Simulation summary

formula	symmetry	system	theory	theoretical smallest valence-to-conduction band gap at the same k-point [eV]
In6PSb5	C222	at 0.5 GPa	DFT-HSE06	0.405
KSrRhH₆	#216	-	DFT-HSE06	4.505
Sr₂OTe	#129	-	r²SCAN-L	2.237
FrRbAg2Te2	P-3m1	at 4.5 GPa	DFT (LDA)	0.473
CaMgTe2	R-3m	-3.6% biaxial strain in the (0001) plane, other dimensions held	ωB97X	7.679
Cu₂ZnHfS₄	#121	-	DFT (LDA)	1.147
Ag₂SnSeTe₂	#36	-	HISS+SOC	0.637
C₂HgN₂Te₂	#14	-	MN12-SX	2.587
RbAgBr₂	#129	in the CsAgBr₂ lattice	DFT-HSE06	3.421
BaMgTe₂	#160	-	DFT-PBEsol	1.608
LiBeP	#166	-	r²SCANh	3.085
K₃InBr₄	#139	ε_biax = +2.4% in the (001) plane	GW (G0W0@PBEsol)	4.041
CaHfSi2O7	C2	-	DD-RSH-CAM	9.065
BiGaO₂S	#99	-	DD-RSH-CAM	3.841
BeGaAlTe₄	#82	-	TASK	2.615
ordered KNa₀.₅Li₀.₅ZnSe₂	#21	-	DFT-HSE06	2.533